First-principles data

r2SCAN run on NaZrS2 [R-3m] finished: wavelength (dip in reflectance) = 640 nm, reflectance (dip in reflectance) = 7 %
r2SCAN run on ThTi2O6 [C2/m] finished: nearest neighbours (Ti–O) = 1.85 Å, nearest neighbours (Th–O) = 2.32 Å
r2SCAN+rVV10 run on C4H6CuN3 [I-42d] finished: electron density of states mass = 5.6 m_e, effective density of conduction states at 300 K = 3.3e+20 per cm³, distance to the next conduction band = 0.04 eV, hole mass = 8.0 m_e, hole density of states mass = 11 m_e, effective density of valence states at 300 K = 9.8e+20 per cm³
r2SCAN run on YMn8Fe4 [Cm] finished: net magnetic moment = 0.11 μB per atom
r2SCAN run on CaTeF6 [C2/m] finished: electrons per atom (filled shells, Te 5s) = 1.8, band centre from the valence band top (filled shells, Te 5s) = -7.62 eV, electrons per atom (filled shells, Te 5p) = 1.3, band centre from the valence band top (filled shells, Te 5p) = -6.03 eV, electrons per atom (filled shells, F 2p) = 5.7, band centre from the valence band top (filled shells, F 2p) = -3.66 eV
r2SCAN+U run on Li2MgMn3O8 [P4332] finished: shear modulus = 78.5 GPa, Young's modulus = 197 GPa, Poisson ratio = 0.25, density = 4.02 g/cm³, hydrostatic bulk modulus = 132 GPa, universal anisotropy index = 0.31
r2SCAN+rVV10 run on TbSeBr [Pmmn] finished: mean electron effective mass = 0.82 electron masses
r2SCAN run on WMoNi6 [Pmm2] finished: unscreened plasma energy of free electrons = 3.77 eV, least unscreened plasma energy over polarisations = 2.50 eV, lowest plasmon = 15.56 eV, sunlight absorbed by an opaque piece = 37 %, daylight through a 10 nm film = 9 %, width of hyperbolic range = 0.00 eV
r2SCAN+rVV10 run on C2H3Cd2N3O5S [C2/c] finished: electrons per atom (filled shells, N 2p) = 3.6, band centre from the valence band top (filled shells, N 2p) = -3.67 eV, electrons per atom (filled shells, H 1s) = 0.6, band centre from the valence band top (filled shells, H 1s) = -6.09 eV, electrons per atom (filled shells, S 3p) = 1.2, band centre from the valence band top (filled shells, S 3p) = -6.29 eV
r2SCAN+rVV10 run on CuBe2GaTe4 [I-42m] finished: mean Bader charge (Cu) = 0.19 e, mean Bader charge (Be) = 1.54 e, mean Bader charge (Ga) = 0.69 e, mean Bader charge (Te) = -0.99 e
r2SCAN+U+rVV10 run on Rb2NiHCl6 [C2/m] finished: electron density of states mass = 11 m_e, effective density of conduction states at 300 K = 8.9e+20 per cm³, distance to the next conduction band of its spin = 1.09 eV, hole mass = 3.6 m_e, hole density of states mass = 11 m_e, effective density of valence states at 300 K = 8.8e+20 per cm³
r2SCAN run on Au5GaBi [P4/mmm] finished: reflectance (450 nm) = 62 %, reflectance (550 nm) = 70 %, reflectance (633 nm) = 73 %, reflectance (650 nm) = 74 %
r2SCAN run on SrAu2In2 [Pnma] finished: shear modulus = 20.5 GPa, Young's modulus = 55.6 GPa, Poisson ratio = 0.36, density = 9.52 g/cm³, hydrostatic bulk modulus = 64.4 GPa, universal anisotropy index = 0.29
r2SCAN run on LaAu5Zn [I-4m2] finished: calculated band gap = 0.00 eV
r2SCAN+rVV10 run on RuSe [P4/nmm] finished: mean Bader basin volume (Ru) = 17.4 Å³, mean Bader basin volume (Se) = 23.5 Å³
r2SCAN+rVV10 shifted to the HSE06 gap run on Cs2(C6HO4Cl2)2(C6H2O4Cl2)·6H2O [P-1] finished: refractive index at long wavelengths = 1.96, electronic permittivity = 3.85, refractive index at 589 nm = 2.53, birefringence at long wavelengths = 0.241, birefringence at 589 nm = 0.904, onset of direct absorption at 1 per μm = 2.04 eV